{"compound": "bare TiN(100) surface", "system": "surface N atom (bonded to 5 Ti, and to Si of the adsorbate; level with the adsorbate-free surface's top heavy atom) beside intact adsorbed SiH4, coverage 0.86 × 10¹⁴ cm⁻²", "method": "r²SCAN on r²SCAN+rVV10 geometries", "Bader charge of N (ground state) [e]": -2.03, "Bader charge of N (with the core hole, counting its charge) [e]": -1.64}
{"compound": "single Mo adatom at a close-packed step on Mo(110) with Zn in every other edge site", "method": "r²SCAN+rVV10", "remark": "the adatom is metastable, as it's lower once it enters or rearranges the surface; the slab's magnetism may be an artefact; the added element's arrangement is assumed", "distance to the nearest Mo atom (at the step's foot) [Å]": 2.37, "Bader charge (at the step's foot) [e]": -0.12, "magnitude of its Hirshfeld spin moment (at the step's foot) [μB]": 0.01}
{"compound": "amorphous indium gallium zinc oxide with an atomic ratio of In:Ga:Zn = 2:1:1", "system": "In atom (bonded to 6 O; 3.86 Å from the defect) at an O vacancy (charge 0; the missing O was bonded to 3 In and 1 Ga; nearest metals In at 1.8 Å, Ga at 1.9 Å, In at 2.6 Å, In at 3.4 Å and In at 3.6 Å)", "method": "HSE06 on r²SCAN geometries", "remark": "such values missed their lab check, which had only other elements; a learned potential made the glass", "quadrupole coupling C_Q of ¹¹⁵In [MHz]": -210}
{"compound": "baddeleyite-type HfO2", "system": "Ru substitutional on Hf, charge +1, spin 3/2, about C1 symmetry, nucleus: O with 1 Ru at 1.93 Å and 2 Hf at 2.11 Å, 1.93 Å from the atom with the most spin", "method": "DD-PBE0 on HSE06 geometries", "isotropic ¹⁷O hyperfine coupling a [MHz]": -3.49, "axial ¹⁷O hyperfine coupling b (A∥ = a + 2b) [MHz]": -4.79, "quadrupole coupling eQVzz/h of ¹⁷O [MHz]": -4.94, "net spin on the atom (in its Voronoi cell) [electrons]": 0.096}
{"compound": "non-crystalline InGaZnO4", "system": "O atom (bonded to 2 Ga and 1 Zn; 3.77 Å from the defect) at an O vacancy holding one H (charge -1; as H on metal; the missing O was bonded to 1 Ga and 2 Zn; nearest metals Zn at 1.9 Å, Ga at 2.0 Å, Zn at 2.1 Å, Ga at 2.6 Å and Zn at 2.9 Å)", "method": "r2SCAN", "remark": "such values missed their lab check; a learned potential made the glass; metals trap two of the electrons, and in HSE06 such forms are almost never as stable as charge +1; includes a lasting rearrangement of the glass", "quadrupole coupling C_Q of ¹⁷O [MHz]": 5.27, "field-gradient asymmetry η": 0.05}
{"compound": "the reactant complex of the gas-phase oxidative addition RhCl(PF3) + HCl → RhHCl2(PF3)", "system": "triplet", "method": "ωB97X-D3(BJ)", "entropy at 298 K and 1 bar relative to the separated reactants [J/(mol K)]": -116.2, "total Hirshfeld charge on the first reactant's atoms [e]": -0.04, "net spin population on the first reactant's atoms": 1.94}
{"compound": "bare Ru(0001)", "system": "F atom (bonded to C, and to Ru of the surface; F-C 1.41 Å, F-surface Ru 2.41 Å) of intact adsorbed hexafluorobutadiene, coverage 0.99 per nm²", "method": "r²SCAN on r²SCAN+rVV10 geometries", "Bader charge of F (ground state) [e]": -0.64, "Bader charge of F (with the core hole, counting its charge) [e]": 0.00, "adsorbate's gain of Bader electrons with the core hole (which overstates the charge transfer)": 0.67}
{"compound": "baddeleyite (ZrO2)", "system": "complex of the H interstitial and a vacancy on the O sublattice, charge -2, spin 1/2, on the O site with 4 Zr at a mean 2.21 Å, about C1 symmetry, nucleus: O with 3 Zr at 2.05 to 2.15 Å, 5.19 Å from the atom with the most spin", "method": "HSE06", "isotropic ¹⁷O hyperfine coupling a [MHz]": -8.02, "axial ¹⁷O hyperfine coupling b (A∥ = a + 2b) [MHz]": -1.01, "quadrupole coupling eQVzz/h of ¹⁷O [MHz]": -0.92, "field-gradient asymmetry η": 0.59, "net spin on the atom (in its Voronoi cell) [electrons]": 0.009, "net s spin on the atom (in its PAW sphere) [electrons]": 0.001}
{"compound": "4H-SiC", "space_group": "P63mc", "system": "Mg on C's site, 4H polytype, quasi-cubic (k) C site, charge +2, 2 unpaired electrons, Mg relaxed off the site, no free-carrier scattering, 1e20 defects/cm³", "method": "r²SCAN + T-matrix and Boltzmann transport", "remark": "this method missed its lab check on dopants that give free carriers; the defect's scattering is probably a little low; leaves out scattering by the defect's spin or reorientation", "mean phonon-defect scattering rate from the force-constant change alone (2 THz) [ns⁻¹]": 0.78, "mean phonon-defect scattering rate from the force-constant change alone (3 THz) [ns⁻¹]": 7.1, "mean phonon-defect scattering rate from the force-constant change alone (4 THz) [ns⁻¹]": 300, "mean phonon-defect scattering rate from the force-constant change alone (6 THz) [ns⁻¹]": 85, "mean phonon-defect scattering rate from the force-constant change alone (8 THz) [ns⁻¹]": 200, "mean phonon-defect scattering rate from the force-constant change alone (12 THz) [ns⁻¹]": 230}
{"compound": "cleavage of the AlCl(OH)–OH bond in gas-phase AlCl(OH)2", "method": "B2GP-PLYP-D3(BJ)//ωB97X-D3(BJ)", "remark": "not checked against measurements", "bond dissociation energy at 0 K [eV]": 5.44}
{"compound": "gas-phase dissociation BH3(PMe3)⁺ → BH2(PMe3)⁺ + H", "method": "ωB97M-V//ωB97X-D3(BJ)", "remark": "not checked against measurements", "dissociation energy at 0 K [eV]": 1.01}
{"compound": "LiIrAl2", "space_group": "Fm-3m", "method": "LAK", "remark": "not checked against measurements", "ballistic conductance per area (across the (001) plane) [×10¹⁵ S/m²]": 0.891, "ballistic conductance per area (across the (110) plane) [×10¹⁵ S/m²]": 0.883, "ballistic conductance per area (across the (111) plane) [×10¹⁵ S/m²]": 0.871, "ballistic conductance per area (mean over all planes) [×10¹⁵ S/m²]": 0.887}
{"compound": "surface reaction Ir(CH2CHCH2)(CO)3(ads) + O(ads) → Ir(CH2CHCH)(CO)3(ads) + OH(ads) on Ir(211)", "method": "optB88-vdW//rev-vdW-DF2", "remark": "the same calculation in rev-vdW-DF2 missed its lab check; the barrier may be far too high, as the path may not begin at the reactant's lowest pose; further bonds break past the saddle", "activation barrier from the separately adsorbed reactants [eV]": 1.96}
{"compound": "a-Al2O3 with a surface OH coverage of 7.2 per nm²", "system": "reaction O-H* + BCl3 → O-BCl2* + HCl, A = 1.11 nm² per cell", "method": "r²SCAN+rVV10", "remark": "this method missed its lab check on barriers; a lower path may exist; one patch of a glass that a learned potential made; other bonds change too; the saddle may be that of another motion; the slab has a lower form", "transition-state energy (relative to the separated reactants) [eV]": -1.22}
{"compound": "SiH2I2 adsorbed on the Si-terminated TaSi2(10-12) surface", "method": "r²SCAN+rVV10//rev-vdW-DF2", "remark": "the same calculation in rev-vdW-DF2 missed its lab check on binding energies; some starts fell apart, so it may be short-lived", "harmonic free energy of adsorption at 10 Pa (200 °C) [eV]": 0.14, "harmonic free energy of adsorption at 10 Pa (300 °C) [eV]": 0.39, "harmonic free energy of adsorption at 10 Pa (400 °C) [eV]": 0.65}
{"compound": "aqueous Si–N cleavage of the Si(NH2)3-NH2 cluster model of SiN_x with water as the reactant and HF as the promoter", "system": "3 added explicit waters, c(etchant) = 1 mol/L, along the associative path", "method": "PBE0-D3(BJ)/SMD//B3LYP-D4", "remark": "this method missed its lab check", "Gibbs energy of the reactant complex relative to the separated reactants (25 °C) [kJ/mol]": -8.1, "Gibbs energy of the first transition state relative to the separated reactants (Si-O forms, 25 °C) [kJ/mol]": 22.6, "Gibbs energy of the first intermediate relative to the separated reactants (adduct, 25 °C) [kJ/mol]": -10.8, "Gibbs energy of the second intermediate relative to the separated reactants (adduct, 25 °C) [kJ/mol]": -7.2, "Gibbs energy of the second transition state relative to the separated reactants (2 H transfers, 25 °C) [kJ/mol]": 1.6, "Gibbs energy of the third intermediate relative to the separated reactants (adduct, 25 °C) [kJ/mol]": -12.6}